{"formula": "bare Ag(111) following oxygen adsorption, 10.4 × 10¹⁴ cm⁻² O added", "case": "reaction 1/2 O2(g) → O(surface), surface unit cell of 0.86 nm²", "xc": "RPBE//r2SCAN+rVV10", "remark": "r2SCAN+rVV10 missed its lab check; a rebuilt layer, which a real surface needn't reach", "mean reaction energy (from zero up to this coverage) [eV]": -0.05, "mean reaction energy (from 7.0 per nm² up to this coverage) [eV]": 0.13}